Computed values

| Compound | Symmetry | Method | Result |
|---|---|---|---|
| SrZn2As2 | P-3m1, #164 | r2SCANh | theoretical band gap 1.2 eV |
| LiFeTiO4 | P4122, #91 | r2SCAN+U | energy of formation -2.5 eV per atom |